Calculated properties

Formula & Space group & System & expt. & Functional & Remark & Result \\
\hline
orthorhombic Al$_{3}$PSb$_{2}$ & Imm2, No. 44 & - & - & LAK & - & calculated band-gap energy 1.38 eV \\
willemite-II silicon nitride & - & - & Si3N4 (amorphous): band gap 5.0 eV (stoichiometric) & PBE & - & calculated widest gap in the density of states around E$_{F}$ 4.019 eV; calculated HOMO-LUMO gap 4.019 eV \\
monoclinic LiPbOI & C2/m, No. 12 & neutral interstitial iodine ($\mathrm{I_{i}}$), 24 atoms/cell & - & PBE & - & max. displacement of host atoms 1.422 Å \\
monoclinic arsenic(III) sulfide (As$_{2}$S$_{3}$) & P2$_{1}$/c, No. 14 & atomically thin sheet, 2 layers thick & - & PBEsol & - & VBM depth below vacuum 5.77 eV \\
C1 N1 Ti3 W1 & Imm2, no. 44 & - & - & PBE & - & mean density of states in a window of roughly ±0.4 eV centred on E$_{F}$ 0.511 states/eV per atom \\
ZrSSe & - & atomically thin sheet & - & HSE06 & doubtful & VBM depth below vacuum 6.33 eV \\
trigonal ordered In$_{0.75}$Al$_{0.25}$P$_{0.25}$As$_{0.75}$ & P3m1, No. 156 & neutral indium vacancy defect ($\mathrm{Vac_{In}}$) (site 1 of 3), relative to the pure elements, supercell of 32 atoms & - & PBE+D3(BJ) & doubtful: it includes the strain energy of another functional's geometry & energy of formation 2.74 eV \\
orthorhombic TaTiSi$_{2}$ & Cmmm, No. 65 & neutral silicon vacancy defect ($\mathrm{Vac_{Si}}$), 32 atoms/cell & - & PBE & - & mean density of states in a window of roughly ±0.4 eV centred on E$_{F}$ 0.630 states/eV per atom \\